DFT results

Within HSE06, Ru substituting for Al in CuAu-I Ga0.5Al0.5As (atomically ordered alloy) is found to have a nearest-neighbor Ru-As distance (charge state +1) of 2.36 Å, a Ru off-site displacement, q = +1 of 0.04 Å, a nearest-neighbor Ru-As distance (charge state 0) of 2.38 Å, a Ru off-site displacement, q = 0 of 0.08 Å, a nearest-neighbor Ru-As distance (charge state -1) of 2.39 Å and a Ru off-site displacement, q = -1 of 0.03 Å.
Ru substituting for Al in zinc blende AlAs (F-43m, No. 216) was studied in DD-RSH-CAM, where its nearest-neighbor Ru-As distance (charge state +1) equals 2.37 Å, its Ru off-site displacement, q = +1 equals 0.06 Å, its nearest-neighbor Ru-As distance (charge state 0) equals 2.39 Å, its Ru off-site displacement, q = 0 equals 0.07 Å, its nearest-neighbor Ru-As distance (charge state -1) equals 2.41 Å and its Ru off-site displacement, q = -1 equals 0.01 Å.
A Ru interstitial defect in As2Se3 (C2/m, No. 12) was studied in r2SCAN+rVV10 (remark: this charge state isn't settled), where its nearest-neighbor Ru-As distance (charge state -2) equals 2.35 Å and its nearest-neighbor Ru-As distance (charge state -4) equals 2.25 Å.
Within HSE06, a Ru interstitial defect in AsGeSe (Pnna, No. 52) is found to have a nearest-neighbor Ru-As distance (charge state +2) of 2.25 Å, a nearest-neighbor Ru-As distance (charge state +1) of 2.26 Å, a nearest-neighbor Ru-As distance (charge state 0) of 2.28 Å, a nearest-neighbor Ru-As distance (charge state -1) of 2.26 Å and a nearest-neighbor Ru-Ge distance (charge state -3) of 2.41 Å.